reaction TiCl4* → TiCl3* + Cl* on Al-terminated γ-TiAl(110) precovered with 17.5 Al per nm², periodic surface cell of 1.37 square nanometres by harmonic transition-state theory on r2SCAN+rVV10//rev-vdW-DF2 (remark: the same calculation in rev-vdW-DF2 missed its lab check on clean surfaces' barriers; the energy of spin polarization is rev-vdW-DF2's; DFT didn't follow the whole path; the slab's lower magnetic state isn't used; may be too fast, as any rise to the separated fragments isn't counted) → log10 of the forward rate constant in s⁻¹ (200 °C) 9.4, log10 of the forward rate constant in s⁻¹ (300 °C) 10.0, log10 of the forward rate constant in s⁻¹ (400 °C) 10.4, log10 of the reaction probability per collision from the gas (300 °C) 0.0
SiCl$_4$* → SiCl$_3$* + Cl* on Mo$_3$Si(110), Si-terminated, 3.7 N(CH$_3$)$_2$ nm⁻² precoverage, periodic surface cell of 1.35 square nanometres by harmonic transition-state theory on rev-vdW-DF2 (remark: this method missed its lab check on clean surfaces' barriers; the search may have missed a lower arrangement of the layer; DFT didn't follow the whole path; may be too fast, as any rise to the separated fragments isn't counted) → log10 of the forward rate constant in s⁻¹ (200 °C) -0.7, log10 of the forward rate constant in s⁻¹ (300 °C) 1.5, log10 of the forward rate constant in s⁻¹ (400 °C) 3.0, log10 of the reaction probability per collision from the gas (300 °C, if the layer doesn't block it) -11.9
reaction AlH3(N(CH3)3)* → AlH3* + N(CH3)3* on Al-terminated RuAl(100) precovered with 22.3 Ru per nm², periodic surface cell of 1.07 square nanometres by harmonic transition-state theory on r2SCAN+rVV10//rev-vdW-DF2 (remark: the same calculation in rev-vdW-DF2 missed its lab check on clean surfaces' barriers; a bond is so stretched that an adsorbate may be little more than its pieces; the program warned about an electronic state; a pose with a barely broken bond is lower; an adsorbed state may be short-lived; it may split as it lands; the layer has a lower arrangement that the search missed; the layer is metastable; may be too fast, as any rise to the separated fragments isn't counted) → log10 of the forward rate constant in s⁻¹ (200 °C) -4.9, log10 of the forward rate constant in s⁻¹ (300 °C) -1.8, log10 of the forward rate constant in s⁻¹ (400 °C) 0.4
HI dissociation (HI* → H* + I*) on Al/Rh-terminated RhAl(110) carrying 4.9 preadsorbed I per square nanometre, periodic surface cell of 1.01 square nanometres by harmonic transition-state theory on RPBE//rev-vdW-DF2 (remark: an adsorbed state may be short-lived; a lower path, on which other bonds change too, may exist; the reactant is unbound in this method, so this means little) → log10 of the forward rate constant in s⁻¹ (200 °C) 6.6, log10 of the forward rate constant in s⁻¹ (300 °C) 7.6, log10 of the forward rate constant in s⁻¹ (400 °C) 8.3
reaction SiH$_2$I$_2$* → SiHI$_2$* + H* on Ru/Si-terminated CsCl-type RuSi(110) with 2.1 trimethylenemethane (tmm) per nm² preadsorbed, 0.97 nm² cell, tmm: trimethylenemethane by harmonic transition-state theory on r2SCAN+rVV10//rev-vdW-DF2 (remark: the same calculation in rev-vdW-DF2 missed its lab check on clean surfaces' barriers; the surface itself rearranges; the layer rearranges into a higher form than its reference, and a lower one may exist; it may split as it lands; the barrier may be too low, as DFT didn't follow the whole path) → log10 of the forward rate constant in s⁻¹ (200 °C) 12.0, log10 of the forward rate constant in s⁻¹ (300 °C) 12.2, log10 of the forward rate constant in s⁻¹ (400 °C) 12.3
H transfer from adsorbed CH$_3$C(CH$_2$)N to the Ni/Si-terminated NiSi(010) surface (unit cell with b < a < c) to give CH$_2$C(CH$_2$)N* and H* by harmonic transition-state theory on RPBE//rev-vdW-DF2 → log10 of the forward rate constant in s⁻¹ (200 °C) 5.1, log10 of the forward rate constant in s⁻¹ (300 °C) 6.4, log10 of the forward rate constant in s⁻¹ (400 °C) 7.2, log10 of the backward rate constant in s⁻¹ (300 °C, per site at unit coverages) 6.4
the reaction Mo((CH3)3CN)2(N(CH3)2)2* → Mo((CH3)3CN)2(CH3NCH2)(N(CH3)2)* + H* on Mo(321) precovered with 7.8 H per nm², 1.67 nm² cell by harmonic transition-state theory on rev-vdW-DF2 (remark: this method missed its lab check on clean surfaces' barriers; may be too fast, as any rise to the separated fragments isn't counted) → log10 of the forward rate constant in s⁻¹ (200 °C) 7.4, log10 of the forward rate constant in s⁻¹ (300 °C) 8.4, log10 of the forward rate constant in s⁻¹ (400 °C) 9.2, log10 of the reaction probability per collision from the gas (300 °C, if the layer doesn't block it) 0.0
the reaction SiHSi* → SiH* + Si* on Rh(100) by harmonic transition-state theory on optB88-vdW//rev-vdW-DF2 (remark: the same calculation in rev-vdW-DF2 missed its lab check on barriers; an adsorbate has partly split) → log10 of the forward rate constant in s⁻¹ (200 °C) 2.8, log10 of the forward rate constant in s⁻¹ (300 °C) 4.6, log10 of the forward rate constant in s⁻¹ (400 °C) 5.8
cyclo[C(CH$_3$)CH(O)CHCCH]_ads → cyclo[C(CH$_3$)CCCHCH(O)]_ads + H_ads at the iridium (100) surface by harmonic transition-state theory on r2SCAN+rVV10//rev-vdW-DF2 (remark: the same calculation in rev-vdW-DF2 missed its lab check on barriers) → log10 of the forward rate constant in s⁻¹ (200 °C) 9.3, log10 of the forward rate constant in s⁻¹ (300 °C) 10.0, log10 of the forward rate constant in s⁻¹ (400 °C) 10.5, log10 of the backward rate constant in s⁻¹ (300 °C, per site at unit coverages) 7.6
reaction CoCp2* → Co(cyclo[CCHCHCHCH])(Cp)* + H* on Co/Si-terminated CoSi(100) precovered with 2.6 N(CH3)2 per nm², periodic surface cell of 1.56 square nanometres by harmonic transition-state theory on r2SCAN+rVV10//rev-vdW-DF2 (remark: the same calculation in rev-vdW-DF2 missed its lab check on clean surfaces' barriers; the energy of spin polarization is rev-vdW-DF2's; the slab's lower magnetic state isn't used; may be too fast, as any rise to the separated fragments isn't counted) → log10 of the forward rate constant in s⁻¹ (200 °C) 11.0, log10 of the forward rate constant in s⁻¹ (300 °C) 11.3, log10 of the forward rate constant in s⁻¹ (400 °C) 11.5
reaction Ru(cyclo[CH2CHCHCHCHCH])(PhEt)* → Ru(PhEt)* + cyclo[CH2CHCHCHCHCH]* on Ru(0001), PhEt: ethylbenzene by harmonic transition-state theory on optB88-vdW//rev-vdW-DF2 (remark: the same calculation in rev-vdW-DF2 missed its lab check on barriers; an adsorbate's ring lies on the surface, and has nearly left its metal; only an estimate, as no saddle converged) → log10 of the forward rate constant in s⁻¹ (200 °C) 11.1, log10 of the forward rate constant in s⁻¹ (300 °C) 11.5, log10 of the forward rate constant in s⁻¹ (400 °C) 11.9
reaction AlCpI* → Al(Cp)* + I* on Al-terminated D023-ZrAl3(110) by harmonic transition-state theory on rev-vdW-DF2 (remark: this method missed its lab check on barriers) → log10 of the forward rate constant in s⁻¹ (200 °C) 12.4, log10 of the forward rate constant in s⁻¹ (300 °C) 12.4, log10 of the forward rate constant in s⁻¹ (400 °C) 12.4, log10 of the backward rate constant in s⁻¹ (300 °C, per site at unit coverages) 11.1